{"formula": "gaseous POF", "case": "name: fluorooxophosphorus", "xc": "ωB97M-V//ωB97X-D3(BJ)", "contribution of phosphorus 3p atomic orbitals to the molecular orbital holding the excess electron in the relaxed anion [%]": 68, "contribution of oxygen 2p atomic orbitals to the molecular orbital holding the excess electron in the relaxed anion [%]": 22, "contribution of fluorine 2p atomic orbitals to the molecular orbital holding the excess electron in the relaxed anion [%]": 4, "contribution from outside the free atoms' occupied shells to the extra electron's orbital in the optimised anion [%]": 6, "rms radius of the anion orbital holding the extra electron after geometry relaxation [Å]": 1.8}
{"formula": "gaseous P(tBu)", "case": "name: (tert-butyl)phosphorus", "xc": "ωB97M-V//ωB97X-D3(BJ)", "contribution of phosphorus 3p atomic orbitals to the molecular orbital holding the excess electron in the relaxed anion [%]": 93, "rms radius of the anion orbital holding the extra electron after geometry relaxation [Å]": 1.8}
{"formula": "gaseous PHCl", "case": "name: chlorohydridophosphorus", "xc": "ωB97M-V//ωB97X-D3(BJ)", "contribution of phosphorus 3p atomic orbitals to the molecular orbital holding the excess electron in the relaxed anion [%]": 90, "contribution of chlorine 3p atomic orbitals to the molecular orbital holding the excess electron in the relaxed anion [%]": 8, "rms radius of the anion orbital holding the extra electron after geometry relaxation [Å]": 1.7}
{"formula": "gaseous AuCl(PF3)", "case": "name: chloro(trifluorophosphine)gold", "xc": "ωB97M-V//ωB97X-D3(BJ)", "contribution of phosphorus 3p atomic orbitals to the molecular orbital holding the excess electron in the relaxed anion [%]": 55, "contribution of fluorine 2p atomic orbitals to the molecular orbital holding the excess electron in the relaxed anion [%]": 23, "contribution of phosphorus 3s atomic orbitals to the molecular orbital holding the excess electron in the relaxed anion [%]": 8, "contribution of gold 6s atomic orbitals to the molecular orbital holding the excess electron in the relaxed anion [%]": 4, "contribution from outside the free atoms' occupied shells to the extra electron's orbital in the optimised anion [%]": 4, "rms radius of the anion orbital holding the extra electron after geometry relaxation [Å]": 1.8}
{"formula": "gaseous PCl2(SH)", "case": "name: dichloro(sulfanyl)phosphine", "xc": "ωB97M-V//ωB97X-D3(BJ)", "contribution of phosphorus 3p atomic orbitals to the molecular orbital holding the excess electron in the relaxed anion [%]": 68, "contribution of sulfur 3p atomic orbitals to the molecular orbital holding the excess electron in the relaxed anion [%]": 18, "contribution of chlorine 3p atomic orbitals to the molecular orbital holding the excess electron in the relaxed anion [%]": 12, "rms radius of the anion orbital holding the extra electron after geometry relaxation [Å]": 1.9}
{"formula": "gaseous PH(CF3)", "case": "name: hydrido(trifluoromethyl)phosphorus", "xc": "ωB97M-V//ωB97X-D3(BJ)", "contribution of phosphorus 3p atomic orbitals to the molecular orbital holding the excess electron in the relaxed anion [%]": 91, "rms radius of the anion orbital holding the extra electron after geometry relaxation [Å]": 1.6}
{"formula": "gaseous P(vinyl)2", "case": "name: divinylphosphorus", "xc": "ωB97M-V//ωB97X-D3(BJ)", "contribution of phosphorus 3p atomic orbitals to the molecular orbital holding the excess electron in the relaxed anion [%]": 60, "contribution of carbon 2p atomic orbitals to the molecular orbital holding the excess electron in the relaxed anion [%]": 39, "rms radius of the anion orbital holding the extra electron after geometry relaxation [Å]": 2.3}
{"formula": "gaseous PBr", "case": "name: phosphorus monobromide", "xc": "ωB97M-V//ωB97X-D3(BJ)", "contribution of phosphorus 3p atomic orbitals to the molecular orbital holding the excess electron in the relaxed anion [%]": 91, "contribution of bromine 4p atomic orbitals to the molecular orbital holding the excess electron in the relaxed anion [%]": 8, "rms radius of the anion orbital holding the extra electron after geometry relaxation [Å]": 1.8}
{"formula": "gaseous P(SH)2", "case": "name: bis(sulfanyl)phosphorus", "xc": "ωB97M-V//ωB97X-D3(BJ)", "contribution of phosphorus 3p atomic orbitals to the molecular orbital holding the excess electron in the relaxed anion [%]": 87, "contribution of hydrogen 1s atomic orbitals to the molecular orbital holding the excess electron in the relaxed anion [%]": 6, "rms radius of the anion orbital holding the extra electron after geometry relaxation [Å]": 1.8}
{"formula": "gaseous P(SiH3)2", "case": "name: bis(silyl)phosphorus", "xc": "ωB97M-V//ωB97X-D3(BJ)", "contribution of phosphorus 3p atomic orbitals to the molecular orbital holding the excess electron in the relaxed anion [%]": 83, "contribution of hydrogen 1s atomic orbitals to the molecular orbital holding the excess electron in the relaxed anion [%]": 12, "rms radius of the anion orbital holding the extra electron after geometry relaxation [Å]": 1.8}
{"formula": "gaseous PH(OH)", "case": "name: hydrido(hydroxo)phosphorus", "xc": "ωB97M-V//ωB97X-D3(BJ)", "contribution of phosphorus 3p atomic orbitals to the molecular orbital holding the excess electron in the relaxed anion [%]": 93, "rms radius of the anion orbital holding the extra electron after geometry relaxation [Å]": 1.7}
{"formula": "gaseous PH(SiH3)", "case": "name: hydrido(silyl)phosphorus", "xc": "ωB97M-V//ωB97X-D3(BJ)", "contribution of phosphorus 3p atomic orbitals to the molecular orbital holding the excess electron in the relaxed anion [%]": 89, "contribution of hydrogen 1s atomic orbitals to the molecular orbital holding the excess electron in the relaxed anion [%]": 7, "rms radius of the anion orbital holding the extra electron after geometry relaxation [Å]": 1.8}
{"formula": "gaseous P(O)H", "case": "name: hydridooxophosphorus", "xc": "ωB97M-V//ωB97X-D3(BJ)", "contribution of phosphorus 3p atomic orbitals to the molecular orbital holding the excess electron in the relaxed anion [%]": 69, "contribution of oxygen 2p atomic orbitals to the molecular orbital holding the excess electron in the relaxed anion [%]": 26, "contribution from outside the free atoms' occupied shells to the extra electron's orbital in the optimised anion [%]": 6, "rms radius of the anion orbital holding the extra electron after geometry relaxation [Å]": 1.8}
{"formula": "gaseous P(iPr)Cl2", "case": "name: dichloro(isopropyl)phosphine", "xc": "ωB97M-V//ωB97X-D3(BJ)", "contribution of phosphorus 3p atomic orbitals to the molecular orbital holding the excess electron in the relaxed anion [%]": 71, "contribution of chlorine 3p atomic orbitals to the molecular orbital holding the excess electron in the relaxed anion [%]": 22, "rms radius of the anion orbital holding the extra electron after geometry relaxation [Å]": 1.9}